NCCN* → 2 CN* on Ru(0001) | harmonic transition-state theory on r2SCAN+rVV10//rev-vdW-DF2 (remark: the same calculation in rev-vdW-DF2 missed its lab check on barriers) | log₁₀ of the forward rate constant kf (s⁻¹) at 200 °C: 9.8 | log₁₀ of the forward rate constant kf (s⁻¹) at 300 °C: 10.3 | log₁₀ of the forward rate constant kf (s⁻¹) at 400 °C: 10.7 | log10 of the reverse rate constant in s⁻¹ at 300 °C, per site at unit coverages: -2.5